DFT results

GeRuS (Pmn21, #31) by r2SCAN meta-GGA → band gap pressure coefficient 6.1 meV/GPa, calculated hydrostatic deformation potential of the gap (dE_g/dlnV) -0.92 eV, calculated hydrostatic deformation potential of the lowest direct gap (dE/d ln V) -1.18 eV, bulk modulus 151 GPa
Rb2CaBrCl3 (Immm, #71) by r²SCAN+rVV10 → Rb 4p PDOS per atom integrated over occupied states 6.0, centroid of the occupied Rb 4p PDOS (E_VBM = 0) -8.82 eV, Br 4p PDOS per atom integrated over occupied states 5.8, centroid of the occupied Br 4p PDOS (E_VBM = 0) -1.12 eV, Cl 3p PDOS per atom integrated over occupied states 5.8, centroid of the occupied Cl 3p PDOS (E_VBM = 0) -0.82 eV
CsTlSiTe3 (C2/m, #12) by r²SCAN+rVV10 → shortest Si–Te bond length 2.46 Å, shortest Tl–Te bond length 3.19 Å, shortest Cs–Te bond length 3.73 Å
CuS2Br (P21/c, #14) by r²SCAN+rVV10 shifted to the HSE06 gap → n∞ 2.70, electronic part of the relative permittivity (εel) 7.27, real refractive index (589 nm) 3.55, double refraction at long wavelengths 0.784, Δn at 589 nm 1.774, direct absorption edge (α = 1 μm⁻¹) 1.79 eV
KTaWO6 (Ima2) by r2SCAN meta-GGA → DOS effective mass md* of the conduction band 1.5 mₑ, conduction band effective density of states Nc at 300 K 4.5e+19 cm⁻³, gap to the next-higher conduction band 0.09 eV, effective hole mass 2.7 mₑ, density of states effective mass of holes 5.2 mₑ, effective density of states in the valence band at 300 K 3e+20 cm⁻³
GaOF (P21/c, #14) by r2SCAN meta-GGA → electron effective mass 0.36 mₑ
Ca3SiH2 (Cmcm, #63) by r²SCAN shifted to the HSE06 gap → calculated optical absorption onset relative to Eg 0.46 eV, direct absorption edge (α = 10 μm⁻¹) 1.71 eV, direct absorption coefficient at 589 nm 52 per μm, theoretical maximum power conversion efficiency of a 0.5 μm thick solar cell from direct absorption 17.5 %
Mg6Pt2Ag (P-3m1) by r2SCAN meta-GGA → avg. Bader charge (Mg) 1.50 e, avg. Bader charge (Pt) -3.83 e, avg. Bader charge (Ag) -1.35 e
Sm2CoGa8 (P4/mmm) by r2SCAN meta-GGA → optical dielectric constant (real part, 633 nm) -5.6, ε2 at 633 nm 31
intermetallic Ti4Ni15Pd (P4/mmm, #123) by r2SCAN meta-GGA → magnetisation μ0M 0.097 T, spin polarization at the Fermi level -66 %
MgPdSn (Pnma) by r2SCAN meta-GGA → calculated band gap with SOC 0.00 eV
intermetallic Fe5Co (P-3m1, #164) by r2SCAN meta-GGA → E_f -0.08 eV per atom